Calculated properties

formula  space group  case  method  remark  result
gaseous Ge(SMe)4  -  name: tetrakis(methanethiolato)germane  ωB97X-D3(BJ)  -  zero-point energy 4.336 eV
tetragonal CoLaSi3  I4mm, No. 107  r2SCAN structure  hybrid DFT (HSE06)  -  G/A (ballistic) across (001) 0.362 ×10¹⁵ S/m²; G/A (ballistic) across (100) 0.434 ×10¹⁵ S/m²; G/A (ballistic) across (110) 0.447 ×10¹⁵ S/m²; G/A (ballistic) across (101) 0.434 ×10¹⁵ S/m²; G/A (ballistic) across (111) 0.443 ×10¹⁵ S/m²
gaseous TaCl5(NCMe)⁺  -  doublet, cation of: (acetonitrile)pentachlorotantalum  ωB97X-D3(BJ)  -  largest Cl–Ta–N bond angle 174 degrees
Si (001) (2×1 phase, H-capped elsewhere)  -  band of the antisymmetric deformation of SiH3 bonded to Ge (2 modes per cell) at the reacting site after the step SiH3CH3(g) → SiH3* + CH3* (at the two atoms of one dimer (bare Ge and bare Ge)), 2.4 nm² cell  rev-vdW-DF2  not checked against measurements; the product may have lower forms  IR intensity per cell from the dynamic dipole normal to the surface 1.8 km/mol
zircon-type ZrSiO4  -  N_{O}, charge 0, spin 1/2, about Cs symmetry, nucleus: Zr with 7 O at 2.13 to 2.33 Å and 1 N at 2.28 Å, 2.28 Å from the atom with the most spin  hybrid DFT (HSE06)  the isotropic part lacks core polarization  axial hyperfine parameter b of ⁹¹Zr (defined by A∥ = a + 2b) 0.46 MHz
gas-phase dissociative electron attachment e⁻ + Se(iPr)Cl → SeCl⁻ + iPr  -  -  CCSD(T)//ωB97X-D3(BJ)  not checked against measurements  thermochemical threshold at 0 K 0.16 eV
free-standing (100) slab of monoclinic (P21/c) Hf0.5Zr0.5O2 with 6 cation layers  -  Hf and Zr in alternate planes, with 4 H2O taken up on each face per 27 Å² cell  HSE06 on r2SCAN+rVV10 geometries  this method missed its lab check; some molecules are loosely bound and turn easily; sensitive to the arrangement of H; the k-mesh can miss a band edge  ionization energy from the bulk VBM at the surface with the higher vacuum level 8.57 eV; bulk-referenced IP of the surface with the lower vacuum energy 8.49 eV
amorphous In-Ga-Zn oxide (In:Ga:Zn = 3:1:1)  -  Zn atom (neighbours O at 1.87, 1.94, 1.96 and 2.37 Å; nearest metal Zn at 2.79 Å; 2.82 Å from the defect) at interstitial H (charge +1; as a hydroxyl; nearest metals Zn at 2.4 Å, Zn at 2.4 Å, In at 2.6 Å, Zn at 2.8 Å and Zn at 2.9 Å)  HSE06 ΔSCF on r2SCAN geometries  not checked against measurements; a learned potential made the glass; without the cell's charged background, about 0.2 eV higher per unit of positive charge  Zn 2p BE shift vs. mean Zn BE of the defect-free film 0.38 eV
a-InGaZnO (In:Ga:Zn = 2:1:1)  -  O atom (bonded to 1 In, 1 Ga and 1 Zn; 2.79 Å from the defect) at an O vacancy (charge 0; the missing O was bonded to 2 Ga and 1 Zn; nearest metals Ga at 1.4 Å, Ga at 1.5 Å, Zn at 2.1 Å, Ga at 2.8 Å and Ga at 3.7 Å)  HSE06 on r2SCAN geometries  such values missed their lab check; a learned potential made the glass  ¹⁷O quadrupolar coupling constant C_Q 5.39 MHz
F-covered InP(110) at a coverage of 8.2 F atoms/nm², starting from the clean surface  -  1.47 nm² cell  r2SCAN+rVV10  a rebuilt layer, which a real surface needn't reach; this method missed its lab check on level shifts  vacuum-level shift ΔE_vac from the unmodified surface, with the slab-interior potential as reference 1.11 eV
reaction TiCp(NH)* → Ti(NH)* + (Cp)* on N/Ti-terminated TiN(100)  -  -  r2SCAN+rVV10//rev-vdW-DF2  this method puts whole depositions too far uphill  ΔE_rxn (species adsorbed separately) 2.13 eV
tetragonal dimolybdenum nitride  I4_1/amd, No. 141  Cu_{Mo}, rich limits set by the pure elements or spontaneous vacancies, ignoring other compounds  DFT (r2SCAN)  not checked against measurements; the host's order may not be its lowest; the perfect host can distort, which makes this less sure; may not be converged with the cell's size  solution energy of Cu under Mo-rich conditions, relative to bulk Cu 0.17 eV; solution energy of Cu under N-rich conditions, relative to bulk Cu 0.14 eV
cubic osmium monosilicide  Pm-3m, No. 221  Si_{i}  DFT (r2SCAN)  not checked against measurements; uses lower magnetic states in which it wasn't relaxed  activation volume for migration 0.0 Å^3; Vineyard prefactor 2.0 THz; magnitude of the imaginary frequency at the saddle point 2.0 THz
amorphous In-Ga-Zn oxide (In:Ga:Zn = 5:1:6)  -  O atom (bonded to 1 In and 3 Zn; 3.46 Å from the defect) at an O vacancy holding two H (charge 0; as two H on metals; the missing O was bonded to 2 In and 1 Ga; nearest metals Ga at 1.8 Å, In at 2.1 Å, Zn at 3.0 Å, In at 3.2 Å and Zn at 3.4 Å)  LAK on r2SCAN geometries  such values missed their lab check; a learned potential made the glass; includes a lasting rearrangement of the glass  ¹⁷O quadrupolar coupling constant C_Q 1.78 MHz
the gas-phase dissociative electron attachment e⁻ + ZnMe2 → ZnMe + CH3⁻  -  -  B2GP-PLYP-D3(BJ)//ωB97X-D3(BJ)  not checked against measurements  thermochemical threshold at 0 K 3.13 eV
m-ZrO2(-111) hydroxylated with 4.5 bridging OH nm⁻²  -  reaction RuCp2 → Ru(C5H5)* + C5H5* (RuCp2 = bis(cyclopentadienyl)ruthenium), 1.33 nm² cell  optB88-vdW//r2SCAN+rVV10  r2SCAN+rVV10 missed its lab check on barriers; the saddle may be that of another motion  barrier height measured from the adsorbed state 2.10 eV; transition-state energy relative to the separated reactants 1.19 eV
CH3N* dissociation to CH3* + N* at the (0001) surface of cobalt  -  -  RPBE//rev-vdW-DF2  -  activation barrier relative to the adsorbed reactant 1.67 eV
tetragonal P42/nmc Hf0.5Zr0.5O2 with Ca substituting 3.12% of the cation sites and charge-compensating vacancies on 1.56% of the O sites  -  stress-free, one quasi-random Zr16Hf15CaO63 cell  HSE06 on r2SCAN+rVV10 geometries  the same calculation in r2SCAN+rVV10 missed its lab check  relative energy (polar Pca2_1 phase = 0) 37.4 meV per formula unit
amorphous SiO2 surface bearing 4.1 OH groups per nm²  -  reaction O-H* + MoO2Br2 → O-MoO2Br* + HBr at a full inhibitor layer of (dimethylamino)trimethylsilane (bound by SiMe3(NMe2) + H* → SiC3H9* + C2H7N; 2.8 per nm²), less one molecule per cell,, 1.45 nm² cell, gas at 10 Pa  transition-state theory on optB88-vdW//r2SCAN+rVV10  not checked against measurements; one patch of a glass that a learned potential made; the slab has a lower form; with estimated vibrations  log10 of the site-normalized net reaction rate in s⁻¹ at 250 °C, with competing channels neglected -1.7; log10 of the site-normalized net reaction rate in s⁻¹ at 400 °C, with competing channels neglected -1.5; log10 of the site-normalized net reaction rate in s⁻¹ at 550 °C, with competing channels neglected -1.3
Rh(CH2CHCH2)2* dissociation to Rh(CH2CHCH2)(CH2CHCH)* + H* on Si-terminated RhSi(011), a MnP-type structure indexed with b < a < c  -  -  rev-vdW-DF2  -  d(C–H) at the transition state for the bond being cleaved 1.39 Å; abs(ν_imag) at the TS, rigid slab 683 cm-1; Bader charge on the adsorbate in the transition state (net) -1.75 e; ZPVE correction to the forward barrier height -0.16 eV
orthorhombic titanium disilicide  Fddd, No. 70  hydrogen diffusing interstitially, no tunneling, with a the shortest axis and c the longest, in the slowest direction, along [100]  RPBE + harmonic transition-state theory on rescaled r2SCAN geometries and vibrations  not checked against measurements  log10 diffusivity (m²/s, T = 100 °C) -11.9; log10 diffusivity (m²/s, T = 400 °C) -9.5; log10 diffusivity (m²/s, T = 800 °C) -8.4; diffusion activation energy Q (from the slope of the Arrhenius plot at 400 °C) 0.40 eV; common logarithm of the diffusion frequency factor D₀ in m²/s at 400 °C -6.5
hexagonal titanium  P6_3/mmc, No. 194  in tension along [0001], other stresses relaxed  DFT (r2SCAN)  not checked against measurements; in r2SCAN the structure is unstable, or nearly so, even before it's strained; another distortion may set in much earlier; sensitive to the electronic smearing; earlier instabilities weren't tested  engineering strain at the peak of the tensile stress–strain curve 42.5 %
hexagonal SiC (4H, P6₃mc) containing 7.6×10²⁰ Te atoms/cm³ in place of 1.56% of the Si atoms  -  periodic array of neutral dopants, site beside 4 C (hexagonal), at the undoped r2SCAN lattice, site symmetry 3m, no spin-orbit coupling  LAK on r2SCAN geometries  not checked against measurements; another form is close in energy, and other methods may prefer it; other states lie between the host-like edges  calculated shift in bandgap energy from the undoped to the doped crystal (host-like band edges) 0.006 eV
the gas-phase reaction WH5 → WH4 + H  -  -  PBE0-D3(BJ)  not checked against measurements  BDE at 298 K 223.8 kJ/mol; ΔS of reaction at T = 298 K and p = 1 bar 93 J/(mol K)